DFT results

A neutral Ga vacancy (V_Ga) (4-fold site) in β-gallia (30-atom cell) was studied in PBE+D3(BJ), where its net spin magnetic moment per cell equals 3 μ_B and its largest on-site spin moment equals 0.657 μ_B.
Within AM05, indium metal (In) (space group #139) is found to have a ρ × λ parallel to the c axis of 7.159 10⁻¹⁶ Ω m².
Within r²SCAN, ReFe3(0001) (space group #194) (8.0 Å film) (remark: doubtful) is found to have a surface formation energy of 3.31 J m⁻².
A Cs-on-Sr substitution (Cs_Sr) in SrAu5 (space group #191) (16.7% Cs) was studied in PBEsol, where its average DOS within approximately ±0.4 eV of the Fermi level equals 0.339 states/eV per atom.
Within RPBE, Zr substituting for Ca in CaBe2Ge2 (space group P4/nmm) (1 in 8) is found to have an average DOS within approximately ±0.4 eV of the Fermi level of 0.197 states/eV per atom.
Within PBE, anti-Ruddlesden-Popper Sr4Sb2O (space group #139) (remark: doubtful: it includes the strain energy of another functional's geometry) is found to have an E_f of -1.57 eV atom⁻¹.
A B-on-Si substitution (B_Si) (next to 4 Ge) in Ge2Si3 (space group #12) (1 in 18) was studied in PBEsol (remark: doubtful), where its energy of substitution equals 0.76 eV.
Within PW91, a (001)-oriented slab of TaAl12 (about 8 Å thick) is found to have a vacuum work function of 4.20 eV.
Within r²SCAN, a neutral Ta vacancy (V_Ta) (site 2 of 2) in HfTa2NbC4 (space group #10) (32-atom cell) is found to have an average DOS within approximately ±0.4 eV of the Fermi level of 0.242 states/eV per atom.
Within LDA, a Pt-on-Ni substitution (Pt_Ni) in NiRu3Al4 (space group #229) (1 in 4) (remark: doubtful: it includes the strain energy of another functional's geometry) is found to have an energy of substitution of -0.97 eV.
Within r²SCAN, Sr6SnGeO2 (space group #123) (remark: doubtful: it includes the strain energy of another functional's geometry) is found to have an E_f of -1.65 eV atom⁻¹.
Within PBE, BaCoMnGe2(010) (space group #43) (5.3 Å film) is found to have a net spin moment of 0.80 μB/atom.
Within HSE06, CsTlTiF6 (space group P3m1) is found to have a calculated band gap Eg of 5.28 eV.
Cd3S2Se (space group #156) was studied in PBE, where its average volume per atom equals 27.1 Å^3/atom.
t-tellurium(10-11) (14.8 Å film) was studied in HSE06, where its calculated band gap Eg equals 0.00 eV. Experimentally, bulk Te (hexagonal, P3121) has a band gap of 0.33 eV.
Within PBE, Nb substituting for Ti in FeB-type TiSi (space group Pnma) (6.25% Nb) (remark: doubtful: the average over energy may be far from the value at the Fermi level itself, and can even change the other way) is found to have an average DOS within approximately ±0.4 eV of the Fermi level of 0.422 states/eV per atom.
A two-dimensional structure of Mg4H2O5 (space group #164) (2 layers) was studied in r²SCAN+rVV10, where its ionization potential (IP) equals 3.88 eV.
InGa5P3As3 (space group #6) was studied in PET-OMat-S (machine-learned potential), where its E_f equals -0.34 eV atom⁻¹.
Within PBE, VMnP(100) (space group #129) (6.9 Å film) (remark: doubtful) is found to have a net spin moment of 0.49 μB/atom.
The (110) surface of zinc-blende GaP (space group F-43m) (7.7 Å film) was studied in LDA (VWN), where its calculated minimum direct band gap equals 1.692 eV. In the lab, bulk GaP (zincblende, F-43m) shows a smallest direct gap of 2.78 eV (300 K, at zone centre).
Co2Cu3 (space group #71) was studied in PBEsol, where its E_f equals 0.09 eV atom⁻¹.
Within PBEsol, ZrCuSiAs(100) (space group #129) (9.1 Å film) is found to have an avg. NN distance rNN of 2.514 Å, an extent of the slab's atomic coordinates along the surface normal of 7.701 Å and a smallest interatomic separation of 2.375 Å.
L12 HfRh3(111) (9.1 Å film) was studied in r²SCAN (remark: doubtful: it includes the strain energy of another functional's geometry), where its surface formation energy equals 2.24 J m⁻².
A (110)-oriented surface of tungsten digermanide (WGe2) (space group #139) (11.7 Å film) was studied in PET-OMAD-S (machine-learned potential), where its surface formation energy equals 1.66 J m⁻².